Computed values

amorphous Ge26Sb21Se30Te23 was studied in r2SCAN with HSE06's shift (remark: a learned potential made the glass), where its real part of the refractive index at 1550 nm equals 4.135.